Calculated properties

RPBE run on D022 NbAl₃, Al3Ti-type structure (remark: not checked against measurements) finished: Fermi surface area summed over both spins = 4.20 Å⁻², mean Fermi velocity = 3.93 ×10⁵ m/s, density of states at the Fermi level = 0.166 states/(eV atom)
HSE06 run on ZrIr (Cmcm) (remark: not checked against measurements) finished: Fermi surface area summed over both spins = 16.6 Å⁻², mean Fermi velocity = 7.23 ×10⁵ m/s, density of states at the Fermi level = 0.282 states/(eV atom)
TASK run on Au₃Cu (No. 221) (remark: not checked against measurements) finished: Fermi surface area summed over both spins = 31.2 Å⁻², mean Fermi velocity = 12.8 ×10⁵ m/s, density of states at the Fermi level = 0.263 states/(eV atom)
PBEsol run on Ti3SiC2 (P63/mmc) (remark: not checked against measurements) finished: Fermi surface area summed over both spins = 19.9 Å⁻², mean Fermi velocity = 5.49 ×10⁵ m/s, density of states at the Fermi level = 0.352 states/(eV atom)